Computed values

rhombohedral Sr2Pt6BSb (space group R-3m), point defect Al_B, 1 out of 4 by HSE06 => substitutional energy 0.7 eV
orthorhombic Sr2ZnS3 (space group Pnma), point defect P_S (site 2 of 3), 1 out of 24 by SevenNet-l3i5 (machine-learned potential) => substitutional energy 2.3 eV
tetragonal ZrS (space group I41md), point defect Bi_Zr, 1 out of 18 by r²SCAN => substitutional energy 4.8 eV
Sc2Ni2O7 (space group Fd-3m), Pd substituting for Ni, 1 in 8 by r2SCAN+rVV10 => substitutional energy 1.4 eV